{"formula": "BaLa3", "sg": "P4/mmm", "case": "(110)-oriented surface, 7.9 Å film", "xc": "PBEsol", "surface energy [J/m2]": 0.64}
{"formula": "La3Ni4Ga2", "sg": "C2/m", "case": "(010) surface, 8.4 Å film", "xc": "r²SCAN", "surface energy [J/m2]": 1.22}
{"formula": "Te", "sg": "Pm-3m", "case": "(110) surface, 8.9 Å film", "xc": "WC", "remark": "doubtful: it includes the strain energy of another functional's geometry", "surface energy [J/m2]": 0.38}
{"formula": "Fe3CoPt4", "sg": "P4/mmm", "case": "(110)-oriented surface, 9.5 Å film", "xc": "PBEsol", "surface energy [J/m2]": 2.55}
{"formula": "ordered In0.4Ga0.6As0.6Sb0.4", "sg": "Imm2", "case": "(100)-oriented surface, 6.3 Å film", "xc": "HSE06", "remark": "doubtful: it includes the strain energy of another functional's geometry", "surface energy [J/m2]": 0.52}
{"formula": "Ti2Pt2In", "sg": "P4/mbm", "case": "(100) surface, 7.4 Å film", "xc": "vdW-DF-C09", "remark": "doubtful: it includes the strain energy of another functional's geometry", "surface energy [J/m2]": 2.31}
{"formula": "ordered In0.25Al0.75As0.75Sb0.25", "sg": "R3m", "case": "(11-20)-oriented surface, 6.3 Å film", "xc": "PET-OMAD-S (machine-learned potential)", "surface energy [J/m2]": 0.64}
{"formula": "CrPt5", "sg": "Cmmm", "case": "(010)-oriented surface, 5.8 Å film", "xc": "PET-OMat-S (machine-learned potential)", "surface energy [J/m2]": 1.74}